{"compound": "SeZn", "space_group": "P4₂/mnm", "method": "LDA", "E_form [eV per atom]": -0.62, "lab value": "SeZn (F-43m): formation enthalpy = -163 kJ/mol, or -0.8447 eV/atom (298 K)"}
{"compound": "HgPb₃Te₄", "space_group": "Cmmm", "method": "r²SCAN", "atomic volume [Å³ per atom]": 33.2}